RPA on RPBE's orbitals, for r2SCAN's lowest face gives GaPd$_2$Ca$_2$ (No. 71) an E$_{surf}$ (RPA) of 0.88 J m-2.